compound	symmetry	case	method	remark	result
amorphous InGaZnO4 (cooled at 3 K/ps)	-	O atom (bonded to 3 Ga; 2.55 Å from the defect) at interstitial H (charge -1; as H on metal; nearest metals In at 1.8 Å, Ga at 2.1 Å, Ga at 2.6 Å, Ga at 2.8 Å and Ga at 2.8 Å)	DFT-r2SCAN	such values missed their lab check; a learned potential made the glass; usually not the lowest form at this charge; includes a lasting rearrangement of the glass	quadrupole coupling C_Q of ¹⁷O 5.54 MHz; field-gradient asymmetry η 0.44
wurtzite GaN	No. 186	Al on the Ga site neighboring a N self-interstitial, charge +1, spin 1, about Cs symmetry, nucleus: Ga with 4 N at 1.92 to 1.95 Å, 5.44 Å from the atom with the most spin, mean of 2 alike	DFT-HSE06	the isotropic part lacks core polarization	isotropic ⁶⁹Ga hyperfine coupling a 6.36 MHz; axial ⁶⁹Ga hyperfine coupling b (A∥ = a + 2b) 0.87 MHz
polar orthorhombic (Pca21) Hf<sub>0.5</sub>Zr<sub>0.5</sub>O<sub>2</sub> with Al on 6.25% of the cation sites and compensating vacancies on 1.56% of the O sites	-	uniform switching through the tetragonal structure, (001) film, ε<sub>biax</sub> = 0%, one quasirandom Hf<sub>15</sub>Zr<sub>15</sub>Al<sub>2</sub>O<sub>63</sub> cell	DFT-r2SCAN	the same calculation in r2SCAN+rVV10 missed its lab check; the tetragonal structure is distorted; real films switch at far lower fields	intrinsic coercive field from the path's steepest slope (forward) 8.0 MV/cm; intrinsic coercive field from the path's steepest slope (backward) 4.8 MV/cm
SiO<sub>2</sub>(101) surface (α-cristobalite) bearing 4.9 OH/nm² as single silanols	-	reaction O-Hf(NEt2)3* → O-HfH(NEt2)2* + EtN=CHMe (β-hydride elimination; following O-H* + Hf(NEt2)4 → O-Hf(NEt2)3* + HNEt2; the grafted Hf is bonded to one O and one OH of the surface), cell cross-section 1.63 nm² parallel to the surface	RPBE//r²SCAN+rVV10	not checked against measurements; other bonds change too	reaction energy (to the adsorbed products, before desorption) 1.37 eV